With HSE06, we obtain for the BaRhPdSb2 (100) surface (space group P4/nmm) (film 9.4 angstroms in thickness) a WF of 3.89 eV.

Calculations on neutral interstitial Sr in SrCu3Ge2 (space group P63/mmc) (supercell size: 36 atoms) with r²SCAN yield a DOS within ~0.4 eV of E_F of 0.367 states/eV per atom.

Calculations on Ir3ZnGa2 (space group P4/mmm) with r2SCAN+SOC yield a computed VBM–CBM gap of 0.00 eV.

With rMS-RPBEl, we obtain for an ultrathin sheet of Pt2SSe3 (space group P21/m) (2 layers thick) a CBM depth below vacuum of 4.36 eV.

Calculations on an Ag-on-Nb substitution in NbIr (space group P4/mmm) (sublattice concentration 1/16) with LDA (remark: doubtful: it includes the strain energy of another functional's geometry) yield a substitution energy E_sub of 1.72 eV.

With PBEsol, we obtain for a neutral Te-site vacancy (next to 3 Hf) in a sheet of Hf2TiTe6 (supercell size: 27 atoms) a DOS within ~0.4 eV of E_F of 0.528 states/eV per atom.

Calculations on the Au7Cu2 (10-10) surface (space group P-62m) (film 20.0 angstroms in thickness) with PBEsol yield a computed VBM–CBM gap of 0.00 eV.

With r²SCAN, we obtain for the Hg2Zn2STe3 (010) surface (space group Cm) (film 4.3 angstroms in thickness) a computed VBM–CBM gap of 2.37 eV.

With rVV10, we obtain for a neutral Se-site vacancy (site 7 of 9) in Ti2Sn3SSe9 (space group P1) (supercell size: 30 atoms) a DOS within ~0.4 eV of E_F of 0.290 states/eV per atom.

With HSE06, we obtain for a W-on-Am substitution in RbAmCO5 (space group P63/mmc) (sublattice concentration 1/6) a net spin magnetization integrated over the cell of 21 μ_B and a highest spin moment of any atom of 3.783 μ_B.

With r²SCAN, we obtain for Cd2Zn2Se3Te (space group R3m) a m_e* of 0.11 mₑ.

Calculations on a neutral In-site vacancy (site 4 of 4) in Mg2In9Sn (space group P4/mmm) (supercell size: 24 atoms) with TM yield a DOS within ~0.4 eV of E_F of 0.458 states/eV per atom.